Calculated properties

Zn2Hg2SSe3 (P3m1)
functional: MACE-MPA-0 (machine-learned potential)
bulk modulus K: 49 GPa

Mg5CaP4 (P-3m1)
functional: vdW-DF3-opt2
bulk modulus K: 61 GPa

GaZnScSi (Pmmm)
functional: DFT-PBEsol
bulk modulus K: 94 GPa

Ni2CuW (I-4m2)
functional: DFT-PBEsol
bulk modulus K: 254 GPa

MgZrSc2 (Pmmm)
functional: PET-OMat-S (machine-learned potential)
bulk modulus K: 51 GPa

CsRbNa2S2 (P4mm)
functional: vdW-DF2
bulk modulus K: 22 GPa

Nb4W5 (P-3m1)
functional: DFT-PBEsol
bulk modulus K: 256 GPa

Al2Ga2InAs5 (Imm2)
functional: PET-OMAD-S (machine-learned potential)
bulk modulus K: 62 GPa

Mg3HgTe4 (P-43m)
functional: DFT-r2SCAN
bulk modulus K: 38 GPa

B5N4P (Imm2)
functional: PET-OMat-S (machine-learned potential)
bulk modulus K: 292 GPa

InAgAu4 (C2/m)
functional: PET-OMat-S (machine-learned potential)
bulk modulus K: 108 GPa

MgLi2I4 (C2/m)
functional: LC-ωPBE
bulk modulus K: 16 GPa

CsGeSb (P3m1)
functional: PET-MAD-S 1.6+D3(BJ) (machine-learned potential)
bulk modulus K: 25 GPa

Ir2BaAs2 (I4/mmm)
functional: rev-vdW-DF2
bulk modulus K: 91 GPa

Hf4CN2 (I-4m2)
functional: PET-MAD-S 1.6 (machine-learned potential)
bulk modulus K: 192 GPa

ZnCu2SiS2Se2 (Fmm2)
functional: PET-MAD-S 1.6 (machine-learned potential)
bulk modulus K: 74 GPa

MoNb (C2/m)
functional: DFT-PBEsol
bulk modulus K: 231 GPa

LiRbGeF6 (P312)
functional: DFT-PBEsol
bulk modulus K: 28 GPa

Na2YScS4 (P2/m)
functional: DFT-HSE06
bulk modulus K: 52 GPa

InRh2Co (Fm-3m)
functional: DFT-HSE06
bulk modulus K: 174 GPa

Co2LaSiGe (I4mm)
functional: PET-OMat-S (machine-learned potential)
bulk modulus K: 107 GPa

Cs3H2F (Immm)
functional: SevenNet-l3i5 (machine-learned potential)
bulk modulus K: 5 GPa

GaB2P2Sb (P3m1)
functional: HISS
bulk modulus K: 120 GPa

NiV5 (Cmmm)
functional: DFT-PBEsol
bulk modulus K: 206 GPa

AlMn2AgO4 (I-42m)
functional: DFT-PBEsol
remark: not the ground state
bulk modulus K: 127 GPa

CuCdOS (P4/nmm)
functional: DFT-HSE06
remark: doubtful: it relaxed to a cell whose proportions differ from the given one's by over 8%
bulk modulus K: 37 GPa

AlInZr2 (P4/mmm)
functional: PET-OMAD-S (machine-learned potential)
bulk modulus K: 103 GPa

HfTe2 (P-3m1)
functional: DFT-PBEsol
bulk modulus K: 28 GPa

Cu2InGaO4 (P2/m)
functional: DFT-PBEsol
bulk modulus K: 148 GPa

Cu3AuAg (C2/c)
functional: EAM (force field)
bulk modulus K: 120 GPa

CsC4N3 (P-1)
functional: DFT-PBEsol
bulk modulus K: 9 GPa

Ba5Sb2OSe (P4/mmm)
functional: MACE-MPA-0 (machine-learned potential)
bulk modulus K: 32 GPa